Computed values

Calculations on orthorhombic silicon disulfide (+2% uniaxial strain along [001], other dimensions held) with r²SCAN+D3(BJ) yield a ΔE vs. the undeformed cell of 4.033 meV per atom and an applied uniaxial stress (σ > 0 for tension) of 2.769 GPa.
Calculations on Ga4AlAs5 (space group I-4, No. 82) (+1.5% biaxial strain in the (001) plane) with MACE-MPA-0 (machine-learned potential) yield a ΔE vs. the undeformed cell of 2.793 meV per atom and an avg. in-plane stress (+ = tension) of 1.240 GPa.
With SevenNet-0+D3(BJ) (machine-learned potential), we obtain for beta-oxygen (space group R-3m, No. 166) (+2% biaxial strain in the (0001) plane, other dimensions held) (remark: doubtful: it relaxed to a cell whose proportions differ from the given one's by over 8%) a ΔE vs. the undeformed cell of 1.386 meV per atom and an avg. in-plane stress (+ = tension) of 0.560 GPa.
Calculations on In2Al3PAs4 (space group Imm2) (+1% biaxial strain in the (001) plane) with PBEsol yield a ΔE vs. the undeformed cell of 1.404 meV per atom and an avg. in-plane stress (+ = tension) of 0.926 GPa.
Calculations on CaSb2RuO6 (space group R3) (-4.5% uniaxial strain along [0001]) with SevenNet-0 (machine-learned potential) yield a ΔE vs. the undeformed cell of 3.310 meV per atom and an applied uniaxial stress (σ > 0 for tension) of -1.639 GPa.
Calculations on Mn3AuN (space group P-4m2) (+3% biaxial strain in the (110) plane) with PBEsol (remark: doubtful: two programs disagree under PBEsol) yield a ΔE vs. the undeformed cell of 15.85 meV per atom.
Calculations on Ti4VGe3 (space group I4/mcm, No. 140) (-2.4% uniaxial strain along [110]) with PET-OMAD-S (machine-learned potential) yield a ΔE vs. the undeformed cell of 7.071 meV per atom and an applied uniaxial stress (σ > 0 for tension) of -6.346 GPa.
With PET-OMAD-S (machine-learned potential), we obtain for theta-aluminum oxide (+1.12% shear strain between [100] and [010]) a ΔE vs. the undeformed cell of 0.443 meV per atom and a σ_shear of 1.334 GPa.